Calculated properties

| compound | space group | theory | atomic volume [Å³/atom] |
|---|---|---|---|
| CsSc<sub>3</sub>Zr<sub>4</sub>N<sub>8</sub> | P3m1, trigonal | r²SCAN | 13.1 |
| AgCuZnGeS<sub>4</sub> | I-4, tetragonal | HSE06 | 20.3 |
| antiperovskite La<sub>3</sub>SnN | - | r²SCAN+rVV10 | 26.4 |
| Ag<sub>2</sub>Au<sub>7</sub>Al<sub>3</sub>O<sub>6</sub> | C2/m, monoclinic | r²SCAN | 13.2 |
| ScZrAgGa | F-43m, cubic | r²SCAN | 19.5 |
| MnMo<sub>17</sub>S<sub>36</sub> | Amm2, orthorhombic | HSE06+D3 | 16.6 |
| Li<sub>10</sub>Sr<sub>5</sub>Ge<sub>4</sub>SiO<sub>20</sub> | P1, triclinic | r²SCAN | 11.8 |
| Fe6Ni7Al14 | R-3 | r²SCAN | 12.1 |
| Lu<sub>2</sub>Hf<sub>2</sub>O<sub>7</sub> | Ama2, orthorhombic | HSE06 | 12.6 |
| YAgBr<sub>2</sub>Cl<sub>2</sub> | Cmmm, orthorhombic | HSEsol | 28.8 |
| K<sub>2</sub>TiTe<sub>3</sub> | C2/m, monoclinic | r²SCAN+rVV10 | 33.3 |
| TmLuCl6 | No. 5 | r²SCAN | 30.5 |
| ordered Ba<sub>0.5</sub>Sr<sub>0.5</sub>O<sub>2</sub> | P4/mmm, tetragonal | r²SCAN | 15.4 |
| Lu4Co7Ga | R-3m | r²SCAN | 15.1 |
| Ag<sub>4</sub>Ti<sub>3</sub>S<sub>8</sub> | P3m1, trigonal | r²SCAN+rVV10 | 19.9 |
| Al<sub>2</sub>TiO<sub>5</sub> | P2/m, monoclinic | r²SCAN | 10.3 |